Computed values

HSE06 ΔSCF on r²SCAN geometries predicts that a Ga atom (neighbours O at 1.84, 1.85, 1.86 and 1.88 Å; nearest metal Ga at 3.16 Å; 2.27 Å from the defect) at an O vacancy (charge +2; the missing O was bonded to 1 In and 2 Ga; nearest metals Ga at 1.9 Å, In at 2.2 Å, Ga at 2.3 Å, Ga at 3.2 Å and Ga at 3.3 Å) in indium gallium oxide (amorphous, 1 In per 5 Ga) (remark: not checked against measurements; a learned potential made the glass; without the cell's charged background, about 0.2 eV higher per unit of positive charge) has a Ga 2p XPS binding energy shift vs. the mean over Ga atoms in the defect-free film of 0.65 eV.